1. PbBiCuO2Te (P4/nmm), orbitals: Bi Cu O Pb Te: r2SCAN+rVV10 proportion of lead p states at the bottom of the conduction band of a free-standing single layer 20 %, Te s contribution to the monolayer conduction band minimum 0.00 %, proportion of tellurium p states at the bottom of the conduction band of a free-standing single layer 0.00 %